Computed values

an unsupported 6-cation-layer ZrO$_{2}$ (101) slab cleaved from the tetragonal P42/nmc phase (indexed to lattice parameters 3.6, 3.6 and 5.2 Å, clean slab, each 45 Å² surface cell containing 1 O vacancy and 2 In on outermost-layer Zr sites) was studied in PBEsol on r²SCAN+rVV10 geometries (remark: the same calculation in r2SCAN+rVV10 missed its lab check; the doped film is only metastable with the dopants in the middle; includes a rearrangement of a face with the dopants in the middle), where its E$_{seg}$(In) vs. slab center, negative means segregation is favored equals -0.585 eV per In.
Within r²SCAN+rVV10, the reaction GeH3SiH3(g) + H* → GeH3* + SiH4(g) (exchange with a surface group; the molecule's Ge atom gives one of its own H atoms to the leaving group, and takes the surface's) at a surface Si atom on hydrogen-terminated Si(001)-2×1 surface (simulation box cross-sectional area: 2.36 nm2) is found to have a difference in surface-normal dipole per cell, reacted surface without any gaseous product minus the step's starting surface (positive towards the vacuum) of -0.01 e Å.
Within ωB97M-V/C-PCM//B3LYP-D4, aqueous Si-O bond rupture in the SiF$_{3}$-OSi(NH$_{2}$)$_{3}$ cluster model of Si oxynitride with H$_{3}$PO$_{4}$ as the etching species (microsolvated by 3 extra waters, 1 mol/L etchant, associative route) (remark: this method missed its lab check) is found to have a reactant-complex free energy at 25 °C, referenced to the free reactants of 1.6 kJ mol⁻¹, a free-energy difference at 25 °C (first intermediate, an adduct, minus separated reactants) of -14.0 kJ mol⁻¹, a G$_{rel}$(TS2) at 25 °C (Si–O bond making, isolated reactants = 0) of 11.6 kJ mol⁻¹, a Gibbs free energy change from the separated reactants to the second intermediate, an adduct, at 25 °C of -13.8 kJ mol⁻¹, a free energy of the third transition state (2 hydrogen transfers) relative to the isolated reactants at 25 °C of -8.0 kJ mol⁻¹ and a Gibbs free energy of the third intermediate (adduct) relative to the separated reactants at 25 °C of -28.1 kJ mol⁻¹.
Within rev-vdW-DF2, an ordered monolayer of the thiol C11H25NS (R-SH → RS* + ½ H2, R = 11-aminoundecyl) on unfunctionalized TiN(100) (surface density 3.2 molecules per nm², 2 in each cell) (remark: this kind of calculation missed its lab check; such tilts were far too large) is found to have a mean polar angle of the tail axes w.r.t. the surface normal of 56 °.
Within LAK on r²SCAN geometries, a Zn atom (bonded to 4 O; 2.50 Å from the defect) at interstitial H (charge -1; as a hydroxyl; nearest metals Zn at 2.5 Å, Zn at 2.6 Å, Zn at 2.7 Å, Zn at 2.8 Å and Zn at 2.9 Å) in amorphous In-Zn oxide (In:Zn = 1:2) (remark: such values missed their lab check; a learned potential made the glass; it may ionize in a larger cell; metals trap two of the electrons, and in HSE06 such forms are almost never as stable as charge +1; includes a lasting rearrangement of the glass) is found to have a ⁶⁷Zn C_Q of 26.0 MHz.
Fe solute in dititanium nitride (Ti$_{2}$N) (P4$_{2}$/mnm, tetragonal) (rich limits from the elemental reference phases or the onset of spontaneous vacancy formation, neglecting secondary compound phases) was studied in optB86b-vdW on r²SCAN geometries (remark: the same calculation in r2SCAN missed its lab check), where its activation energy for Ti-vacancy-mediated diffusion at equilibrium under Ti-rich conditions, referenced to the most stable site equals 5.98 eV and its N-rich equilibrium activation enthalpy of diffusion via V_Ti, with its most stable site as the zero of energy equals 3.56 eV.
AlCl3 adsorbed on Al/Ni-terminated NiAl(110) precovered with 3.0 (EtCp) per nm² (1.64 nm² cell) was studied in rev-vdW-DF2 (remark: this method missed its lab check on clean surfaces), where its adsorption energy E$_{ads}$ (negative = bound) equals -1.43 eV.
gaseous ZnCl(dmp) (name: chloro(3-dimethylaminopropyl)zinc) was studied in binary-encounter-Bethe (BEB) theory on G0W0 levels//ωB97X-D3(BJ) (remark: not checked against measurements), where its total electron impact ionisation cross-section at 10 eV equals 0.142 Å², its total electron impact ionisation cross-section at 12 eV equals 0.950 Å², its total electron impact ionisation cross-section at 15 eV equals 3.28 Å², its total electron impact ionisation cross-section at 20 eV equals 7.96 Å², its total electron impact ionisation cross-section at 30 eV equals 14.9 Å² and its total electron impact ionisation cross-section at 50 eV equals 20.9 Å².
$\mathrm{Ta_{Hf}}$ in ordered Hf$_{0.5}$Zr$_{0.5}$O$_{2}$ (Pc, monoclinic) (polar orthorhombic phase, Hf and Zr in alternate (001) planes, charge -1, spin 1, about C1 symmetry, nucleus: O with 1 Hf at 2.09 Å, 1 Zr at 2.10 Å and 1 Ta at 2.11 Å, 2.11 Å from the atom with the most spin) was studied in r²SCAN on HSE06 geometries, where its eQV_zz/h at the ¹⁷O nucleus equals 1.85 MHz and its ∫(ρ↑ − ρ↓) dV over the atom's Voronoi cell equals 0.059 electrons.
the aqueous cleavage of the Si-O bond of Si(C(CH3)3)(OH)2-OSiH3 (a cluster model of a low-k film or a silane's monolayer) by acid hydrolysis with H3O⁺ (microsolvated by 3 extra waters, 1 mol/L etchant, associative route) was studied in LC-ωPBE-D3(BJ)/SMD//B3LYP-D4 (remark: this method missed its lab check; the change with temperature is unreliable; probably too high, as the hydronium must stay beside the bond), where its log10 of the per-bond transition state theory rate in s⁻¹ at 80 °C in 1 M etchant equals -4.6 and its log10 of the per-bond transition state theory rate in s⁻¹ at 160 °C in 1 M etchant equals -3.3.
Within rev-vdW-DF2, solid Cr(C16H22Si2) (C16H22Si2 has SMILES C[Si](C)(c1ccccc1)[Si](C)(C)c1ccccc1) (Pnma molecular crystal, 4 f.u. per primitive cell) is found to have a mean distance between bonded chromium and carbon atoms of 2.144 Å, a shortest intermolecular C···H distance of 2.69 Å, a shortest intermolecular d(H···H) of 2.25 Å and a shortest intermolecular Si···H distance of 3.36 Å.
Within transition-state theory with Eckart tunneling on ωB97M-V//ωB97X-D3(BJ) (ωB97X-V for some structures), the gas-phase ligand-exchange reaction ReCl$_{5}$ + SiH$_{2}$I$_{2}$ → ReCl$_{4}$I + SiH$_{2}$ClI (remark: not checked against measurements; strong spin-orbit coupling is left out) is found to have a log₁₀ of the second-order rate constant (cm³ molecule⁻¹ s⁻¹) in the infinite-pressure limit at 100 °C of -22.7, a log₁₀ of the second-order rate constant (cm³ molecule⁻¹ s⁻¹) in the infinite-pressure limit at 200 °C of -21.1, a log₁₀ of the second-order rate constant (cm³ molecule⁻¹ s⁻¹) in the infinite-pressure limit at 300 °C of -20.1 and a log₁₀ of the second-order rate constant (cm³ molecule⁻¹ s⁻¹) in the infinite-pressure limit at 400 °C of -19.3.
Within rev-vdW-DF2, an ordered monolayer of the phosphonic acid C6H6F9O3P (R-PO(OH)2 → RPO3H* + ½ H2, R = 1H,1H,2H,2H-perfluorohexyl) on (0001) face of bare cobalt (surface density 2.72 molecules per nm², 1 in each cell) (remark: this kind of calculation missed its lab check; such tilts were far too large) is found to have a chain tilt angle from the surface normal of 42 °.
Within LAK on r²SCAN geometries, a Ga atom (bonded to 4 O; 1.96 Å from the defect) at an O vacancy with one H 3.4 Å away (charge +1; as H on metal; the missing O was bonded to 2 Ga and 1 Zn; the metals nearest to the vacant site are Ga at 1.7 Å, Ga at 2.0 Å, Zn at 2.1 Å, Ga at 3.3 Å and Zn at 3.4 Å) in amorphous Ga-Zn-O with Ga:Zn = 2:1 (remark: such values missed their lab check; a learned potential made the glass) is found to have a gallium-71 quadrupolar coupling C_Q of -16.1 MHz.
Within r²SCAN molecular dynamics, the recoil ejection of HfF4 from the surface of monoclinic HfO$_{2}$(-111), initially bare, with O replaced by 2 F at 5.3 per nm² (Hf at z$_{top}$ − 1.86 Å (z$_{top}$ = highest atom), HfF$_{4}$ kicked as one unit along the outward normal with its shared ligands, bonded to the surface via 3 Hf-O, 1 Hf-F and 4 F-Hf, A = 1.31 nm², T = 0 K, 15.76 eV recoil, single trajectory) (remark: may be off, as the trajectory didn't conserve energy well) is found to have a change in potential energy ΔU at t = 15.62 fs of 1.87 eV, a change in potential energy ΔU at t = 34.13 fs of 3.51 eV, a change in potential energy ΔU at t = 52.71 fs of 5.46 eV, a change in potential energy ΔU at t = 76.64 fs of 8.59 eV, a change in potential energy ΔU at t = 103.64 fs of 9.24 eV and a change in potential energy ΔU at t = 133.47 fs of 9.69 eV.
Within r²SCAN-D4/SMD//B3LYP-D4 with 12 explicit outer waters, the aqueous equilibrium [Al(C2H4NO2)(H2O)4]²⁺ + C2H4NO2⁻ ⇌ [Al(C2H4NO2)2(H2O)2]⁺ + 2 H2O (ligand, in any protonation state: glycinate) (remark: the same calculation in ωB97M-V/SMD missed its lab check; the method's mean absolute error on like measurements is 2.9 log units) is found to have a decadic logarithm of the complexation constant at 25 °C of 5.6.
an O vacancy in amorphous In-Zn oxide (In:Zn = 5:1) (174-atom sample no. 4, Fermi level at the conduction band minimum, against ½O2) was studied in DFT-HSE06 (remark: a learned potential made the glass; not checked against measurements), where its E$_{form}$ (q = +2, most stable site) equals 0.92 eV.
An O atom (bonded to 2 In and 2 Ga; 2.91 Å from the defect) at an O vacancy holding two H (charge 0; as two H on metals; the missing O was bonded to 1 In and 2 Ga; nearest metals Ga at 1.9 Å, Ga at 2.0 Å, In at 2.5 Å, In at 3.1 Å and In at 3.3 Å) in amorphous In-Ga oxide (In:Ga = 2:1) was studied in DFT-r2SCAN (remark: not checked against measurements; a learned potential made the glass; with the core hole its sign may differ), where its O 1s binding energy shift in the initial-state approximation, relative to the O mean in the pristine film equals 0.10 eV and its O 1s binding energy shift in the initial-state approximation, relative to the same atom without the defect equals -0.04 eV.
Within DFT-HSE06, interstitial O near the interface of amorphous HfO2 on amorphous SiO2 (4.0 Å into the amorphous SiO2 from interface 1, bonded to 2 O at charge +2, bonded to 3 Hf at charge -2) (remark: one site in one model; its depth differs with its charge) is found to have a total spin magnetic moment (q = +1) of 1 Bohr magnetons, a shortest bond length of the O atom, to O, charge state +1 of 1.325 Å, an IAO partial charge on O (charge state +1) of -0.07 e and a largest Hirshfeld atomic magnetic moment, on O, in charge state +1 of 0.76 Bohr magnetons.
An H atom (of a hydroxyl; nearest O at 0.974 and 1.98 Å; its O has Ga at 1.92 Å (which has 4 O), Zn at 2.12 Å (4 O), Zn at 2.34 Å (5 O)) at interstitial H (charge -1; as a hydroxyl; nearest metals Zn at 2.5 Å, Ga at 2.5 Å, Zn at 2.6 Å, Zn at 2.7 Å and Zn at 3.0 Å) in amorphous Ga-Zn-O with Ga:Zn = 1:2 was studied in LAK on r²SCAN geometries (remark: such values missed their lab check, which had only other elements; a learned potential made the glass; metals trap two of the electrons, and in HSE06 such forms are almost never as stable as charge +1; includes a lasting rearrangement of the glass), where its NQCC C_Q for ²H equals 0.267 MHz and its EFG asymmetry parameter η equals 0.05.
Sn on P's site in zinc-blende GaP (F-43m) (charge -1, atom: P with 4 Ga at 2.33 to 2.36 Å, 3.9 Å from the defect) was studied in PBEsol ΔSCF on r²SCAN geometries (remark: such values missed their lab check, which had only other elements; one k-point can split like atoms by about 0.3 eV), where its P 2p core-level shift (CLS) referenced to the ideal bulk crystal equals -0.31 eV.
Within r²SCAN+rVV10, the band of the symmetric Si-C stretch of CH3 bonded to Si (one mode per cell) at the reacting site after the step O-H* + SiMe3(NMe2) → O-SiMe3* + HNMe2 on α-cristobalite SiO2(101) with 4.9 single silanols per nm² (1.6 nm² cell) (remark: not checked against measurements; the product may have lower forms; less sure, as it couples to atoms that were held) is found to have an integrated IR absorption intensity per cell, polarised along the surface normal of 4.8 km/mol.
Vacancy-assisted silver migration in palladium silicide (Pd$_{2}$Si) (P-62m, hexagonal) (replacing palladium, with a palladium-site vacancy as its partner) was studied in RPBE on r²SCAN geometries (remark: not checked against measurements; activation energies built on it missed their lab check), where its barrier to long-range 3D migration equals 1.10 eV and its maximum saddle-point energy of the dopant-moving jumps, with the lowest dopant–vacancy pair as zero equals 0.28 eV.
Within ωB97X-D3(BJ), the gas-phase ligand exchange SiH3N(CH3)2 + BBr3 → SiH2BrN(CH3)2 + BHBr2 is found to have a length of the first reactant's silicon–hydrogen bond undergoing reaction of 1.49 Å, a Mayer bond index for the Si-H bond that reacts in the first reactant of 0.95, a Hirshfeld atomic charge on silicon in reactant 1 of 0.34 e, a reacting B-Br bond distance in reactant 2 of 1.89 Å, a Mayer bond order of the reacting B-Br bond in the second reactant of 1.38 and a net atomic charge of B in the second reactant from Hirshfeld analysis of 0.09 e.
Within DFT-HSE06, a Si atom (bonded to 3 C at 1.87 to 1.93 Å and 1 Si at 2.44 Å; 2.1 Å from the defect's centre; 0.7 Å into the 4H-SiC from the interface) at an O vacancy with added H (charge +1; 0.7 Å into the amorphous SiO2 from the interface) in a stack of SiO$_{2}$/4H-SiC(11-20) stack (remark: one small model of the interface; the passivant doesn't stay bonded at the defect) is found to have a ground-state IAO charge of Si of 0.78 e.
the short-circuited TiB$_{2}$(0001)/Pca2_1-Hf$_{0.5}$Zr$_{0.5}$O$_{2}$(001)/TiB$_{2}$(0001) heterostructure with each electrode terminated by its Ti plane (8-cation-layer film, cation-ordered, TiB$_{2}$ electrodes (AlB$_{2}$ structure) strained to the film's lattice, monodomain, sharp interfaces, polarization referenced to the cubic fluorite phase) was studied in TASK on r²SCAN+rVV10 geometries (remark: the same calculation in r2SCAN+rVV10 missed its lab check; a band edge is near the Fermi level in r2SCAN+rVV10, so carriers may spill into the film; electrons in the film probably pin an interface's barrier; includes any change in the interface's bonding), where its n-type SBH difference between polarization states (away from minus toward the electrode) equals 0.99 eV.
an unsupported 6-cation-layer (010) slab cleaved from ferroelectric o-ZrO$_{2}$ (Pca21) (polar c axis, coverage of 1 NH$_{3}$ per 27 Å² on each face) was studied in HSE06 on r²SCAN+rVV10 geometries (remark: not checked against measurements; the bare film is only metastable), where its reaction energy per NH$_{3}$ taken up by the bare film (negative if exothermic) equals -1.287 eV.
Within r²SCAN on r²SCAN+rVV10 geometries, a surface O atom (bonded to 3 Al, and to Al of the adsorbate; 0.1 Å below the adsorbate-free surface's top heavy atom; one of 3 alike) beside intact adsorbed Al(NMe2)3 on clean (0001)-oriented α-Al$_{2}$O$_{3}$ surface (0.73 nm⁻² coverage) (remark: partly dissociated, with a bond stretched by over 18%) is found to have an initial-state Bader charge of O (no core hole) of -1.68 e and a Bader charge of O with the core hole (hole charge included) of -0.97 e.
Within LAK on r²SCAN geometries, a hydroxyl's O at interstitial H (charge -1; with two electrons trapped on metals) in amorphous mixed oxide of indium, gallium and zinc in the atomic proportions 5:1:6 (remark: such values missed their lab check; a learned potential made the glass; most sites may ionize in a larger cell; some sites aren't minima in HSE06; most sites include a lasting rearrangement of the glass; most sites are probably less stable than at charge +1) is found to have a mean magnitude of the ¹⁷O quadrupolar coupling constant C_Q over 31 sites of 5.71 MHz, a ¹⁷O NMR quadrupolar coupling magnitude abs(C_Q), lowest of 31 sites of 3.11 MHz, a maximum absolute nuclear quadrupole coupling constant C_Q of oxygen-17 among 31 sites of 7.01 MHz, a 1σ variation over 31 sites in the unsigned ¹⁷O NMR quadrupolar coupling C_Q of 1.08 MHz, a ¹⁷O C_Q magnitude (mean of the 6 sites with 2 In and 1 Zn neighbors) of 5.25 MHz and an average of abs(C_Q) for oxygen-17 over the 4 sites where it is bound to 1 In, 1 Ga and 1 Zn of 6.37 MHz.
The band of the O-H stretch of OH bonded to two Zn (one mode per cell) at the reacting site after the step O-H* + O-SiH2(NHtBu)* → (O)2SiH2* + tBuNH2 (earlier: SiH2(NHtBu)2 binds at O-H and loses NHtBu as tBuNH2) on amorphous InGaZnO4 with 6.9 OH per nm² (1.2 nm² cell) was studied in r²SCAN+rVV10 (remark: such values missed their lab check in r2SCAN+rVV10; one small patch, and a learned potential made the glass; the product may have lower forms), where its harmonic wavenumber equals 3769 1/cm, its anharmonic vibrational frequency in the Morse approximation equals 3579 1/cm and its harmonic wavenumber after deuteration (H → D) equals 2745 1/cm.
$\mathrm{Cd_{Al}}$ in aluminum nitride (AlN) (charge +1, spin 1, about C1 symmetry, nucleus: Al with 4 N at 1.87 to 1.91 Å, 1.91 Å from the atom with the most spin) was studied in DD-PBE0 on HSE06 geometries, where its e²qQ/h of ²⁷Al equals 5.32 MHz and its ∫(ρ↑ − ρ↓) dV over the atom's Voronoi cell equals -0.003 electrons.
Within transition-state theory on r²SCAN+rVV10, the etch step (*N)SiF3 + HCl(g) → *NH + SiClF3(g) (HCl breaking the last Si-N back bond; once the site has reacted with 2 HF) on β-Si$_{3}$N$_{4}$(0001) with surface group densities of 6.0 nm⁻² for OH and 6.0 nm⁻² for NH (simulation box with 1.50 nm² in-plane area) (remark: this method missed its lab check on barriers; a higher saddle may lie on the way; a proton is already shared or passed in the adsorbed state; other bonds change too; the reference surface relaxed to a lower form; the surface is metastable, as it has a lower form) is found to have a log10 of the rate constant in s⁻¹ for passage from the adsorbed state through the TS at 25 °C of -10.4, a log10 of the rate constant in s⁻¹ for passage from the adsorbed state through the TS at 250 °C of -0.4 and a log10 of the rate constant in s⁻¹ for passage from the adsorbed state through the TS at 600 °C of 5.0.